Calculated properties

Ra2BiO4 (space group I4/mmm, no. 139)
functional: r²SCAN
V/N: 19.3 Å3/atom